Simulation summary

crystal & space group & system & functional & remark & result \\
\hline
Mg2C & Fm-3m & Li on Mg's site & r2SCAN with HSE06 band edges & - & E(0/1-) - E_VBM 0.09 eV; E_CBM - E(0/1-) 1.31 eV \\
RbGe3As3 & Pnma & Ge vacancy, site 4c at 0.41 0.25 0.74 & HSE06 & further charges may be stable & E(2+/0) - E_VBM 0.29 eV; E_CBM - E(2+/0) 0.93 eV; E(0/1-) - E_VBM 0.79 eV; E_CBM - E(0/1-) 0.44 eV; E(1-/2-) - E_VBM 0.84 eV; E_CBM - E(1-/2-) 0.38 eV \\
CaGeO3 perovskite & Pnma, no. 62 & V_O, crystallographic site 8d, x/a = 0.21, y/b = 0.54, z/c = 0.71 & HSE06 & further charges may be stable & E(2+/0) - E_VBM 3.14 eV; E_CBM - E(2+/0) 0.74 eV \\
AuAsOS & P2_1, no. 4 & F_O, Wyckoff site 2a, x = 0.08, y = -0.08, z = 0.47 & HSE06 & - & E(1+/0) - E_VBM 1.47 eV; E_CBM - E(1+/0) 1.39 eV; E(0/1-) - E_VBM 1.58 eV; E_CBM - E(0/1-) 1.29 eV \\
α-quartz SiO2 & P3221 & C on O's site next to interstitial H & r2SCAN & - & E(1+/0) - E_VBM 0.75 eV; E(0/1-) - E_VBM 4.33 eV \\
MgSe2O5 & Pbcn, no. 60 & N_O, 4c site (0, 0.43, 0.25) & r2SCAN with HSE06 band edges & - & E(1+/0) - E_VBM 0.23 eV; E_CBM - E(1+/0) 4.17 eV; E(0/1-) - E_VBM 1.41 eV; E_CBM - E(0/1-) 2.99 eV \\
monoclinic ZrO2 & P2_1/c, no. 14 & Mg_Zr–C_O & PBE0 & the host may rearrange around C_O–Mg_Zr(+6); C_O–Mg_Zr(+6) may not be converged & E(6+/4+) - E_VBM 0.81 eV \\
TaRuAs & F-43m, no. 216 & Si_As & r2SCAN with HSE06 band edges & - & E(0/1-) - E_VBM 0.01 eV; E_CBM - E(0/1-) 1.32 eV \\
SrCu2O4 & I41/a & interstitial Sr & r2SCAN with HSE06 band edges & further charges may be stable & E(2+/1+) - E_VBM 0.68 eV; E_CBM - E(2+/1+) 1.63 eV; E(1+/0) - E_VBM 1.75 eV; E_CBM - E(1+/0) 0.57 eV \\
Ba2YGaTe5 & Cmc2_1, no. 36 & V_Ba, Wyckoff site 4a, x = 0, y = 0.13, z = 0.36 & r2SCAN+rVV10 with HSE06 band edges & further charges may be stable & E(2+/0) - E_VBM 0.28 eV; E_CBM - E(2+/0) 0.80 eV; E(1-/2-) - E_VBM 0.60 eV; E_CBM - E(1-/2-) 0.48 eV \\
beta-Si3N4 & - & Ge_Si–Al_Si & PBE0 & - & E(0/1-) - E_VBM 0.96 eV \\
bulk Janus 2H-MoSeS & - & Se_Mo & DD-RSH-CAM & - & E(1+/0) - E_VBM 0.01 eV; E_CBM - E(1+/0) 1.33 eV; E(0/1-) - E_VBM 0.71 eV; E_CBM - E(0/1-) 0.62 eV \\